Calculations on tetragonal Ag3S4O16 [#122] with HSE06 yield a calculated smallest direct gap of 1.13 eV. In the lab, TiGdO3 (Pnma) shows a saturation moment per atom of 1.16 μB (at high field, magnetization). With r²SCAN, we obtain for orthorhombic TiGdO3 a magnetic moment of 1.20 Bohr magnetons per atom. With HSE06, we obtain for triclinic Mo6CuCa17O35F [#1] a calculated bandgap of 2.03 eV. Calculations on tetragonal Hf2Al2MgY2CaO12 [#122] with HSE06 yield a calculated smallest direct gap of 6.62 eV. With DD-r²SCANH with spin-orbit coupling, we obtain for orthorhombic InAsO4 [#63] a DD-r2SCANH minimum direct gap minus fundamental gap of 0.16 eV. With r²SCAN+rVV10, we obtain for trigonal Hf2CI2 [#165] a magnetic moment of 0.00 Bohr magnetons per atom. With r²SCAN, we obtain for cubic SnCo4Mn [#216] an atomic volume of 13.2 Å^3/atom. With r²SCAN, we obtain for the (211) face of orthorhombic Pd2HoSi [#62] a γ_surf of 1.47 J/m^2. With r²SCAN+rVV10, we obtain for the (210) face of orthorhombic VRb3Se4 [#62] a γ_surf of 0.32 J/m^2. Calculations on hexagonal Sn2Ir3Lu [#183] with r²SCAN yield a density of 13.77 g/cc, a cohesive energy of 5.85 eV atom⁻¹ and a total density of states (TDOS) at EF of 0.29 per eV per atom. With r²SCAN+rVV10, we obtain for a neutral O vacancy in Na3Fe3Te2O12 [Ia-3d] a change in total supercell magnetisation on introducing a vacancy of 0.00 Bohr magnetons. With r²SCAN, we obtain for monoclinic Ru4HgAg3O12 [#12] a bulk modulus B0 of 109 GPa.